Computed values

α-KHF2 [I4/mcm]; GW (G₀W₀@PBE); computed E<sub>g</sub> 11.0 eV
Cs2ClBr [Fm-3m]; GW (G₀W₀@PBE); computed E<sub>g</sub> 7.3 eV